rhombohedral KInSbH [#160], (11-20) slab, film 11.3 angstroms in thickness by HISS -> ionization potential 4.39 eV
Mg2SeI2, two-dimensional (2D) nanosheet by PBEsol -> ionization potential 6.12 eV